| Crystal | Case | Theory | Remark | Result |
|---|---|---|---|---|
| hexafluoroacetylacetone (enol) adsorbed on dried amorphous SiO2, with strained, exposed Si and 1.4 free OH per nm² | not dissociated, surface concentration 0.69E14 cm-2 | r2SCAN+rVV10 | one small patch, and a learned potential made the glass; the surface is metastable, as it has a lower form; at best metastable, as a reacted form is lower in r2SCAN+rVV10 | O-H(surf)···O hydrogen bond length (shortest, H···O) 1.99 angstrom; largest-magnitude change in C-F bond length on adsorption (signed) 0.017 angstrom; largest-magnitude change in O-H bond length on adsorption (signed) -0.012 angstrom |
| bare α-Al2O3(0001) | I atom (in I3Si; bonded to Si) of reacted SiI4 (split into I3Si (on Al and O) and I (on Al)), coverage 0.73 per nm² | r2SCAN ΔSCF on r2SCAN+rVV10 geometries | not checked against measurements; other products may be lower | I 3d5/2 XPS chemical shift referenced to the I atom bonded to Si in the free SiI4 molecule -0.76 eV; initial-state I 3d5/2 chemical shift referenced to Si-bonded I in the free SiI4 molecule -0.12 eV; final-state relaxation contribution to the I 3d5/2 chemical shift from iodine bonded to silicon in the free SiI4 molecule -0.64 eV |
| gas-phase ion-pair formation e⁻ + GeEtCl → GeCl⁻ + C2H5⁺ + e⁻ | - | r2SCAN-D4//ωB97X-D3(BJ) | not checked against measurements | 0 K thermochemical threshold energy 9.22 eV |
| In-Ga-Zn oxide (amorphous, 2:2:1 metal atomic ratio) | In atom (bonded to 6 O; 2.73 Å from the defect) at interstitial H (charge +1; as a hydroxyl; nearest metals In at 2.3 Å, Ga at 2.6 Å, In at 2.6 Å, In at 2.7 Å and Ga at 2.9 Å) | HSE06 on r2SCAN geometries | such values missed their lab check, which had only other elements; a learned potential made the glass; the sign means little, as η is near 1 | quadrupole coupling constant C_Q of ¹¹⁵In 212 MHz |
| Si_2Ge≡Si• center near the nitrided SiO2/Si0.75Ge0.25(110) interface (Si0.75Ge0.25 strained to match Si) | 0.9 Å into the Si0.75Ge0.25 from interface 2, total charge 0, reaction: Si• + H2 → Si-H + H | hybrid DFT (HSE06) | one path at one site in one model; the released atom ends up bonded, not free; this method missed its lab check | EIS − E(DB⁰) − E(H2, gas) 0.01 eV; saddle-point energy relative to the neutral dangling bond and H2 at infinite separation 1.00 eV; formation energy of the final state from the neutral dangling bond and gas-phase H2 0.31 eV; asymptotic reaction energy (separated reactants to separated products) 1.10 eV |
| gaseous 4-MeC6H4NH2 | name: 4-methylaniline | binary-encounter-Bethe (BEB) theory on Hartree-Fock orbitals with an ωB97M-V threshold | not checked against measurements | kiz (Maxwellian, Te = 2 eV) 8.6e-16 m³/s; kiz (Maxwellian, Te = 3 eV) 5.1e-15 m³/s; kiz (Maxwellian, Te = 5 eV) 2.7e-14 m³/s; kiz (Maxwellian, Te = 10 eV) 1.3e-13 m³/s |
| first transition state in the aqueous cleavage of the Si-H bond of SiH2(GeH3)-H (a cluster model of SiGe) by HF | 3 further explicit waters, etchant at 1 mol/L, associative path; at this point: Si-F forms and 2 H transfers | ωB97M-V/SMD//B3LYP-D4 | - | Wiberg bond index of the Si–H bond to the leaving group 0.89; q_IAO(central Si) 0.69 e; IAO atomic charge on the departing H atom -0.20 e; Wiberg index of the developing Si···F bond 0.29 |
| the Rh adatom on Al-terminated CsCl-type RhAl(210) | ideal cut, lowest-energy termination | RPBE | the same calculation in r2SCAN missed its lab check on pure metals' adatoms; a lower path may exist; uses lower magnetic states in which it wasn't relaxed | migration barrier across [001] 2.38 eV; diffusion activation energy normal to [001], including the defect formation energy, for the stoichiometric crystal at 300 °C 2.81 eV |